Computed values

compound	system	theory	remark	isotropic ⁶⁹Ga hyperfine coupling [MHz]	principal ⁶⁹Ga hyperfine value (smallest in size) [MHz]	principal ⁶⁹Ga hyperfine value (middle in size) [MHz]	principal ⁶⁹Ga hyperfine value (largest in size) [MHz]
amorphous Ga-Zn oxide (Ga:Zn = 1:1)	Ga atom (neighbours O at 1.81, 1.88, 1.89, 2.04 and 2.08 Å; nearest metal Ga at 2.87 Å; 4.92 Å from the defect) at an O vacancy holding one H (charge 0; as H on metal; the missing O was bonded to 2 Ga and 1 Zn; nearest metals Ga at 1.7 Å, Ga at 1.9 Å, Zn at 2.3 Å, Zn at 3.0 Å and Zn at 3.3 Å)	r2SCAN	not checked against measurements; a learned potential made the glass; it may ionize in a larger cell; this method's Ga and In couplings were 30 to 70% too small in two measured radicals; the isotropic part lacks core polarization; this form is never the stable one in HSE06	171	166	167	179
a-InGaZnO (In:Ga:Zn = 1:4:1)	Ga atom (neighbours O at 1.93, 1.99, 2.03 and 2.05 Å; H at 1.82 Å; nearest metal Ga at 2.97 Å; 1.67 Å from the defect) at an O vacancy holding one H (charge 0; as H on metal; the missing O was bonded to 2 Ga; nearest metals Ga at 1.7 Å, Ga at 2.1 Å, Ga at 2.7 Å, Zn at 2.8 Å and Zn at 3.1 Å)	LAK on r²SCAN geometries	not checked against measurements; a learned potential made the glass; it may ionize in a larger cell; the isotropic part lacks core polarization; this form is never the stable one in HSE06	817	777	784	891